First-principles data

PBEsol run on Ag2Pt4Mg4Ge5 in I-4 finished: volume = 18.6 Å³ per atom
r2SCAN+rVV10 run on YThTe4I in Amm2 finished: energy of formation = -1.28 eV per atom
r2SCAN run on NiZnNa2O4 in P2/c finished: volume = 10.0 Å³ per atom
r2SCAN run on In2ZnI4 in P2_1 finished: net moment = 0.00 μB per atom